First-principles data

Task: estimate the PBE+D3(BJ)+U result for Li$_2$ZnCdAs$_2$ (lithium zinc cadmium arsenide) (#115).
Answer: E$_{mix}$ (ref. LiCdAs and LiZnAs, both F$\bar{4}$3m) 7.348 meV per atom